First-principles data

Within HISS, an O vacancy near the interface of SiO$_{2}$ on the ±c polar faces of 4H-SiC (3.4 Å into a-SiO$_{2}$ from interface 1 (a-SiO$_{2}$ on Si-face (0001) 4H-SiC), 2 Si neighbors) (remark: one site in one model; the same calculation in HSE06 missed its lab check) is found to have an effective correlation energy U (charge +1) of -0.38 eV. hydrogen interstitial close to the amorphous Hf$_{0.5}$Zr$_{0.5}$O$_{2}$/amorphous SiO$_{2}$ interface (distance to interface 1 = 4.5 Å, in a-Hf$_{0.5}$Zr$_{0.5}$O$_{2}$, CN(O) = 1 at q = +2, CN(Hf) = 1 and CN(Zr) = 1 at q = -2) was studied in HISS (remark: one site in one model; the H stays a proton, with its electrons on the stack's own atoms; the same calculation in HSE06 missed its lab check), where its effective correlation energy U (charge +1) equals 5.35 eV. near-interfacial V_O in an amorphous HfO$_{2}$/In$_{3}$GaZn$_{2}$O$_{8}$ bilayer, both layers amorphous (distance to interface 2 = 2.8 Å, in a-In$_{3}$GaZn$_{2}$O$_{8}$, nearest neighbors 3 × In, 1 × Zn) was studied in HISS (remark: one site in one model; a lower structure may be missing; the same calculation in HSE06 missed its lab check), where its effective correlation energy U (charge +1) equals -0.18 eV. Within DFT-r2SCAN, interstitial O in amorphous InGaZnO4 of low density (5.24 g/cm³) (at a site where it rests at charge 0 as a peroxide ion, with O bonded to Zn at 1.96 Å, Zn at 2.10 Å, In at 2.23 Å, and O bonded to Zn at 2.01 Å, In at 2.32 Å) (remark: a learned potential made the glass; not checked against measurements, and a related check on crystals missed; a single hole may be bound too weakly; one site in one model) is found to have an effective correlation energy U of -0.38 eV. near-interfacial V_O in an amorphous HfO$_{2}$/InGaZnO$_{4}$ bilayer, both layers amorphous (z = 0.8 Å into a-HfO$_{2}$ (z = 0 at interface 1), bonding neighbors: 1 Ga, 2 Hf, 1 Zn) was studied in DFT-HSE06 (remark: one site in one model; a nearby site is lower; a lower state of another sort isn't counted; includes a wider rearrangement of the stack; not converged with the cell's size; a lower structure may be missing; this method missed its lab check), where its effective correlation energy U (charge +1) equals -1.29 eV. molecular O$_{2}$ trapped interstitially in an amorphous In/Ga/Zn oxide, In:Ga:Zn = 5:1:3 (at a site beside a void where it rests at charge 0 as a triplet O2 molecule, with O bonded to Zn at 2.47 Å, In at 2.64 Å, and O bonded to Zn at 2.40 Å) was studied in HISS (remark: a learned potential made the glass; not checked against measurements, and a related check on crystals missed; one site in one model; includes a lasting rearrangement of the glass), where its effective correlation energy U equals 0.68 eV. nitrogen substituting for oxygen in amorphous indium zinc oxide with In:Zn = 1:3 (O site originally coordinated by two Zn at 1.99 and 2.02 Å and two In at 2.13 and 2.30 Å) was studied in DFT-r2SCAN (remark: a learned potential made the glass; not checked against measurements, and a related check on crystals missed; a single hole may be bound too weakly; one site in one model; the holes would rather be in the valence band), where its effective correlation energy U equals 0.43 eV. Within DFT-r2SCAN, an interstitially incorporated O$_{2}$ molecule in amorphous indium-zinc oxide (In:Zn molar ratio of 2:1) (at a site beside a void where it rests at charge 0 as a triplet O2 molecule, with O bonded to Zn at 2.18 Å, In at 2.62 Å, and O bonded to In at 2.59 Å) (remark: a learned potential made the glass; not checked against measurements, and a related check on crystals missed; one site in one model; includes a lasting rearrangement of the glass; in a larger cell the conduction band may take its electrons) is found to have an effective correlation energy U of 0.71 eV. N on O's site in amorphous In-Ga oxide (In:Ga = 2:1) (at an O site originally bonded to Ga at 1.92 Å, Ga at 1.93 Å, In at 2.12 Å, In at 2.17 Å) was studied in DFT-r2SCAN (remark: a learned potential made the glass; not checked against measurements, and a related check on crystals missed; a single hole may be bound too weakly; one site in one model), where its effective correlation energy U equals 0.03 eV. Within TASK, oxygen vacancy near the HfSiO$_{4}$/Si(001) interface (HfSiO$_{4}$ on the top face of Si(001), site bonded to 1 Hf plus 1 Si in the amorphous HfSiO$_{4}$, 0.4 Å from interface 1) (remark: one site in one model; a lower structure may be missing; the same calculation in HSE06 missed its lab check) is found to have an effective correlation energy U (charge +1) of 0.01 eV. O_i in a-Ga-Zn-O (Ga:Zn = 5:1) (at a site where it rests at charge 0 as a peroxide ion, with O bonded to Ga at 1.84 Å, and O bonded to Ga at 1.87 Å, Ga at 1.93 Å) was studied in HSE06 (relaxed in HSE06) (remark: a learned potential made the glass; not checked against measurements, and a related check on crystals missed; one site in one model; a lower form of another sort isn't counted), where its effective correlation energy U equals -0.75 eV. Within DFT-r2SCAN, interstitial O in amorphous In-Ga-Zn oxide (In:Ga:Zn = 1:4:1) (at a site where it rests at charge 0 as a peroxide ion, with O bonded to Ga at 1.91 Å, Zn at 1.94 Å, and O bonded to Ga at 1.86 Å, In at 2.26 Å) (remark: a learned potential made the glass; not checked against measurements, and a related check on crystals missed; a single hole may be bound too weakly; one site in one model; includes a lasting rearrangement of the glass) is found to have an effective correlation energy U of -0.63 eV. one N atom replacing one O atom in amorphous In-Ga-Zn oxide (In:Ga:Zn atomic ratio 2:2:1) (O site with d(O–Ga) = 1.79 Å and d(O–In) = 2.10, 2.12 Å in the defect-free cell) was studied in HISS (remark: a learned potential made the glass; not checked against measurements, and a related check on crystals missed; a single hole may be bound too weakly; one site in one model), where its effective correlation energy U equals 1.78 eV. a Ge dangling bond back-bonded to three Ge atoms near the GeO$_{2}$/Ge(001) interface (model 2) (0.0 Å from interface 2 on the Ge side) was studied in HISS (remark: one site in one model; the same calculation in HSE06 failed its lab check on Si and SiC), where its effective correlation energy U (charge 0) equals 0.56 eV. Within DFT-HSE06, oxygen interstitial close to the amorphous HfO$_{2}$/amorphous InGaZn$_{4}$O$_{7}$ interface (within amorphous InGaZn$_{4}$O$_{7}$ at 7.1 Å from interface 1, bonding changes from 1 In + 1 O + 1 Zn at charge 0 to 1 Ga + 1 In + 1 Zn at charge -2) (remark: one site in one model; the defect moves or rebonds away from this site; not converged with the cell's size; this method missed its lab check) is found to have an effective correlation energy U (charge -1) of -0.84 eV. Within DFT-HSE06, O vacancy close to the Al$_{0.25}$Ga$_{0.75}$N(0001)/Al$_{2}$O$_{3}$ interface (4.7 Å into amorphous Al$_{2}$O$_{3}$ from interface 2 (N face, (000$\bar{1}$), of Al$_{0.25}$Ga$_{0.75}$N), site bonded to 3 Al) (remark: one site in one model; a lower structure may be missing; this method missed its lab check) is found to have an effective correlation energy U (charge +1) of 0.26 eV. Within DFT-r2SCAN, an O vacancy near the interface, SiO$_{2}$ on Si$_{3}$N$_{4}$ (interface 2, depth 5.2 Å into a-SiO$_{2}$, 2 silicon neighbors) (remark: one site in one model; not converged with the cell's size; the same calculation in HSE06 missed its lab check) is found to have an effective correlation energy U (charge +1) of -1.21 eV. near-interfacial V_O in an amorphous Al$_{2}$O$_{3}$/InGa$_{3}$Zn$_{2}$O$_{8}$ bilayer, both layers amorphous (interface 2, depth 3.1 Å into a-Al$_{2}$O$_{3}$, 3 aluminum neighbors) was studied in DFT-HSE06 (remark: one site in one model; a lower structure may be missing; this method missed its lab check), where its effective correlation energy U (charge +1) equals -0.95 eV. Within TASK, an O vacancy near the interface of amorphous Al2O3 on amorphous InGaZn4O7 (3.0 Å into the amorphous Al2O3 from interface 2, at a site bonded to 3 Al) (remark: one site in one model; includes a wider rearrangement of the stack; not converged with the cell's size; a lower structure may be missing; the same calculation in HSE06 missed its lab check) is found to have an effective correlation energy U (charge +1) of -1.17 eV. Within DFT-HSE06, near-interface W_Hf in an a-HfO$_{2}$/a-InGa$_{3}$Zn$_{2}$O$_{8}$ stack (interface 2, depth 0.6 Å into a-HfO$_{2}$, 6 oxygen neighbors) (remark: one site in one model; this method missed its lab check) is found to have an effective correlation energy U (charge +1) of 0.74 eV. Within HISS, nitrogen substituting for oxygen in amorphous indium gallium oxide with In:Ga = 1:1 (in place of an O atom that had two Ga neighbors at 1.88 and 1.93 Å and one In neighbor at 2.17 Å) (remark: a learned potential made the glass; not checked against measurements, and a related check on crystals missed; a single hole may be bound too weakly; one site in one model) is found to have an effective correlation energy U of -0.27 eV. a threefold-coordinated Si atom bonded to one Ge, one O and one Si near the interface of SiO$_{2}$ with Si$_{0.5}$Ge$_{0.5}$(001) pseudomorphically strained to Si (z = 0.7 Å into Si$_{0.5}$Ge$_{0.5}$, with z = 0 at interface 2) was studied in TASK (remark: one site in one model; the same calculation in HSE06 failed its lab check on Si and SiC), where its effective correlation energy U (charge 0) equals 0.98 eV. O_i in a-In-Zn-O (In:Zn = 1:5) (at a site where it rests at charge 0 as a peroxide ion, with O bonded to In at 2.16 Å, In at 2.21 Å, and O bonded to Zn at 1.97 Å, Zn at 2.00 Å) was studied in HSE06 (relaxed in HSE06) (remark: a learned potential made the glass; not checked against measurements, and a related check on crystals missed; one site in one model; a lower form of another sort isn't counted), where its effective correlation energy U equals -0.66 eV. oxygen interstitial close to the amorphous SiO$_{2}$/amorphous InGaZnO$_{4}$ interface (1.7 Å into the amorphous InGaZnO4 from interface 2, bonded to 1 O at charge +2, bonded to 1 Ga + 1 In + 1 Zn at charge -2) was studied in DFT-r2SCAN (remark: one site in one model; not converged with the cell's size; the same calculation in HSE06 missed its lab check), where its effective correlation energy U (charge 0) equals 1.12 eV and its effective correlation energy U (charge -1) equals -0.66 eV.